Simulation summary

We ran r²SCAN on a PaPt₅(110) slab (F4̄3m) (2 Pt termination above PaPt₃ and, on the other side, PaPt₃ termination above 2 Pt) and found that its average surface energy is 1.79 J/m2 and its mean direction-averaged surface stress (tensile positive) is 1.2 N/m.

We ran r²SCAN+U on a Zn₂V₃O₈(110) slab (P1) (half a plane of Zn termination above 2 O, V, 2 O, Zn and V₂O₃ and, on the other side, half a plane of Zn termination above O) and found that its average surface energy is 0.97 J/m2 and its mean direction-averaged surface stress (tensile positive) is 0.0 N/m.

We ran r²SCAN on the (001) surface of TaMo5 (C2/m) (ending in Mo over Mo, Mo, Mo and Ta and, on the other side, ending in Mo over Ta) and found that its average surface energy is 3.42 J/m2 and its mean direction-averaged surface stress (tensile positive) is 3.0 N/m.

We ran r²SCAN+rVV10 on a Pb₃SnTe₄(001) slab (P4/mmm) (PbTe termination above PbTe and SnTe and, on the other side, PbTe termination above SnTe) and found that its average surface energy is 0.34 J/m2 and its mean direction-averaged surface stress (tensile positive) is 0.1 N/m.

When a hexagonal WSi₂(101̄1) slab (2 Si termination above Si and, on the other side, Si termination above WSi) is calculated with r²SCAN, the average surface energy is 2.00 J/m2 and the mean direction-averaged surface stress (tensile positive) is 3.3 N/m.

We ran r²SCAN on the (103) surface of CuBS2 (I-42d) (ending in half a plane of S over Cu) and found that its average surface energy is 0.63 J/m2, its occupied surface-state level above the bulk VBM is 0.10 eV, its depth of empty surface states below the conduction band minimum is 0.66 eV and its mean direction-averaged surface stress (tensile positive) is 0.4 N/m.

When a MnCo₂Al₄(011̄2) slab (R3̄m) (Mn termination above Al and, on the other side, Al termination above Al and Co) is calculated with r²SCAN, the average surface energy is 2.04 J/m2 and the mean direction-averaged surface stress (tensile positive) is 1.7 N/m.

When a MgAl₂TeSe₃(001) slab (P1) (half a plane of Al termination above Te and, on the other side, half a plane of Al termination above 2 Se) is calculated with r²SCAN+rVV10, the average surface energy is 0.71 J/m2, the occupied surface-state level above the bulk VBM is 0.53 eV, the depth of empty surface states below the conduction band minimum is 0.43 eV and the mean direction-averaged surface stress (tensile positive) is 0.6 N/m.

When a Ca₄GeSe₅(110) slab (I4) (GeSe termination above CaSe and, on the other side, CaSe termination above CaSe, CaSe and CaSe) is calculated with r²SCAN+rVV10, the average surface energy is 0.65 J/m2, the occupied surface-state level above the bulk VBM is 0.32 eV and the mean direction-averaged surface stress (tensile positive) is 0.3 N/m.

When a MnIr₂(201̄) slab (Cm) (3 Ir termination above Mn₂Ir and, on the other side, Mn₂Ir termination above 3 Ir) is calculated with r²SCAN, the average surface energy is 2.19 J/m2 and the mean direction-averaged surface stress (tensile positive) is 3.6 N/m.

When the (100) surface of CoTi2S4 (C2/m) (ending in Co over 2 S and, on the other side, ending in 2 S over Ti) is calculated with r²SCAN, the average surface energy is 0.76 J/m2 and the mean direction-averaged surface stress (tensile positive) is -0.5 N/m.

We ran r²SCAN on a ZnAlPSe(101̄1) slab (R3m) (Se termination above Al and, on the other side, Zn termination above P) and found that its average surface energy is 1.03 J/m2 and its mean direction-averaged surface stress (tensile positive) is 0.3 N/m.